DFT results

According to rigid-ion Morse (force field), ordered Sn<sub>0.5</sub>Ge<sub>0.5</sub>O<sub>2</sub> (Pnc2) (-1.5% biaxial strain in the (001) plane) has an E(ε) − E(0) of 7.070 meV per atom and a half-trace of the in-plane stress tensor (compression negative) of -7.177 GPa. According to SevenNet-l3i5 (machine-learned potential), VAu<sub>4</sub> (I4/m) (+1.2% biaxial strain in the (110) plane) has an E(ε) − E(0) of 1.566 meV per atom and a half-trace of the in-plane stress tensor (compression negative) of 1.224 GPa.